First-principles data

We ran r2SCAN on RbTl2TaO4 (Cm, No. 8) and found that its hole effective mass m_h* harmonically averaged over directions is 1.273 m_e.
We ran PET-OMat-S (machine-learned potential) on La2Zn2Sn (Immm, No. 71) and found that its bulk modulus is 53 GPa.
When LiAg (Fd-3m, No. 227) is calculated with PBEsol, the density of states N(E) averaged over approximately E_F ± 0.2 eV is 0.332 states/eV per atom.
We ran PET-OMAD-S (machine-learned potential) on Mg3CaO4 (Pmmm) and found that its Hill-averaged shear modulus G_H is 104.2 GPa, its E_VRH is 250.2 GPa, its ν (Hill average) is 0.201, its longitudinal sound speed in the polycrystalline material is 8.922 km s⁻¹, its polycrystalline transverse sound velocity is 5.459 km s⁻¹ and its Debye temperature from elastic constants is 819.2 K.
When RbLiTeF6 (P312, No. 149) is calculated with HISS, the theoretical direct gap E_g,dir is 5.857 eV.
When TiCo4Al3 (I4/mmm, No. 139) is calculated with PBEsol+DMFT, the theoretical band gap E_g is 0.00 eV.
We ran HSE06 on Lu2N (R-3m, No. 166) and found that its density of states N(E) averaged over approximately E_F ± 0.2 eV is 0.528 states/eV per atom, its avg. Fermi velocity v_F is 4.280 10⁵ m/s, its Hill-averaged shear modulus G_H is 46.39 GPa, its E_VRH is 120.1 GPa, its stiffness matrix element C11 is 213.3 GPa and its stiffness matrix element C12 is 66.69 GPa.
When MgCd2HgS4 (I-42m, No. 121) (+1% biaxial strain in the (001) plane) is calculated with PBEsol, the lowest Γ-point phonon frequency excluding acoustic modes (imaginary reported as negative) is 43.12 1/cm.